DFT (LDA) run on Co3Ge2SiW3 (P-62m, No. 189), at the lattice parameters of Ti3Co3Ge2Si finished: density of states within about 0.2 eV of the Fermi level = 1.206 states/eV per atom
GFN1-xTB (tight binding) run on MoS2Se2W (Pm, No. 6), (001) biaxial strain, ε∥ = +3%, ε⊥ = 0 (remark: doubtful: it relaxed to a cell whose proportions differ from the given one's by over 8%) finished: hole mass (harmonic mean over directions) = 0.859 m_e, energy relative to the unstrained cell = 19.10 meV/atom, mean in-plane stress, positive in tension = 5.333 GPa